Computed values

| Crystal | Space group | Functional | Result |
|---|---|---|---|
| Al₅Ir₄Ti | No. 123 | r²SCAN | Fermi-level density of states g(E_F) in the presence of SOC 0.21 per eV per atom; cohesion energy calculated with SO coupling 5.71 eV/atom |
| Sn₄Rh₂Sr | No. 62 | r²SCAN | Fermi-level density of states g(E_F) in the presence of SOC 0.31 per eV per atom |
| BiZr₂P | No. 194 | r²SCAN | Fermi-level density of states g(E_F) in the presence of SOC 0.25 per eV per atom |
| SnAg₃Ca₄ | No. 25 | r²SCAN | Fermi-level density of states g(E_F) in the presence of SOC 0.50 per eV per atom |